Calculated properties

At the r2SCAN on HSE06 geometries level, Sb on Ge's site next to a vacancy of Ge in rutile GeO2 (space group P42/mnm) (charge -2, spin 1/2, about C1 symmetry) shows a net spin on all the Ge atoms of -0.02 electrons, a net spin on all the O atoms of 1.02 electrons and a net spin on all the Sb atoms of 0.00 electrons.